Simulation summary

- LaTe in Fm-3m, #225, lattice parameters set to YTe values: GGA-PBE average distance from each atom to its closest neighbor 3.084 angstrom, mean La-site bond distance (CN = 6) 3.084 angstrom
- BaMnS3 in P63/mmc, spins alternating (0001) planes: GGA-PBE calculated minimum vertical band gap 0.255 eV
- Ga3As2Sb in Imm2, on the lattice of In3As2Sb: PET-OMat-S (machine-learned potential) isotropic shear modulus μ (Hill approximation) 24.59 GPa, VRH-averaged elastic modulus E 49.36 GPa, Voigt-Reuss-Hill Poisson ratio ν_VRH 0.004, polycrystalline longitudinal sound velocity 3.437 km/s, isotropic aggregate VS 2.425 km/s, Debye temperature from elastic constants 247.1 K
- Cd6S5Se in Cm, #8: MACE-MPA-0 (machine-learned potential) (remark: without LO-TO splitting) highest-frequency Γ mode without LO–TO splitting 271 1/cm
- NiCo5Ti4 in P4/mmm, #123, +1% equibiaxial strain in (110): AM05 magnetic moment per atom 0.00 μB/atom
- willemite-II Si3N4 in I-43d, #220: PW91 calculated minimum vertical band gap 4.284 eV [experimental value: Si3N4 (c (cubic), Fd-3m): band gap = 4.8 eV]
- TiNbCo4 in F-43m: LDA volume per atom 11.6 Å³ per atom
- Ru6MoTi in P-6m2, #187: PW91 DOS within ~0.2 eV of EF 1.253 states/eV per atom
- Cu5Ni in C2/m, #12: r²SCAN DOS within ~0.2 eV of EF 0.419 states/eV per atom
- Pb4SSe3 in P4/mmm: revTPSS E_form -0.57 eV per atom
- Mg5Cd3S8 in P3m1, #156: GGA-PBEsol hole effective mass (harmonic mean over directions) 0.561 m0
- Cu3NaO2 in R-3m, #166: GGA-PBE hole effective mass (harmonic mean over directions) 0.903 m0
- VAlAs2Br2 in I-4m2, #119: r²SCAN (remark: doubtful) DOS within ~0.2 eV of EF 0.934 states/eV per atom
- LuNbO4 in P21: LDA (VWN) (remark: doubtful) hole effective mass (harmonic mean over directions) 2.061 m0
- HfSnO4 in P21/m, P21/m order with 40% unlike pairs: PBE0@PBE calculated band gap 5.29 eV
- TiTlCsCl6 in P3m1, #156: r²SCAN (remark: doubtful: it includes the strain energy of another functional's geometry) E_form -1.87 eV per atom
- InLiTe2 in Fd-3m, #227: GGA-PBEsol Debye temperature from elastic constants 208.6 K
- BiTh2PTe2 in P-4m2, #115: r²SCAN DOS within ~0.2 eV of EF 0.385 states/eV per atom
- Al3Mg in Cmmm, #65, -1.5% equibiaxial strain in (001): MACE-MPA-0 (machine-learned potential) volume per atom 17.6 Å³ per atom
- SiO2 in P6222: BKS (force field) relative energy E_rel (reference: P6422 structure) 0.00 meV/atom
- Mg3Zn2O5 in R-3m, -1.5% uniaxial strain along [0001]: rigid-ion Morse (force field) E_strained − E_unstrained 1.861 meV/atom, σ_uniaxial (tensile > 0) -4.171 GPa
- Ni7Co2Fe2Mn in Pmmm, #47, -2% equibiaxial strain in (001): GGA-PBE volume per atom 11.0 Å³ per atom
- Cd6Mg2S3Se5 in Cm, #8, +2% equibiaxial strain in (001): r²SCAN CBM effective mass 0.15 m0
- CoCl2, two-dimensional structure: PW91 magnetic moment per atom 1.00 μB/atom